DFT results

formula	symmetry	functional	result	measured
CdI2-type silicon(IV) sulfide	-	r2SCAN+rVV10	enthalpy of formation -0.66 eV per atom	SiS2 (Ibam): formation enthalpy -250.6 kJ/mol (298 K)
Nb2WC3	P63/mcm	r2SCAN	theoretical E<sub>g</sub> 0.00 eV	-
β-platinic oxide	-	HSE06	theoretical E<sub>g</sub>^dir 2.04 eV; ρ<sub>calc</sub> 11.90 g/cm^3; energy above the lowest-energy combination of other phases -151 meV/atom	PtO2 (P-3m1): density 10.2 g/cm³
rhombohedral tristrontium tungstate	#148	r2SCAN	ρ<sub>calc</sub> 5.63 g/cm^3; energy above the lowest-energy combination of other phases 22 meV/atom; cohesion energy 6.01 eV per atom	-